Formula	Space group	Case	Theory	Total magnetic moment of the cell with one extra Co atom relative to the pristine cell [μ_B]
HfZr5N5	C2/m	interstitial Co	r2SCAN	0.00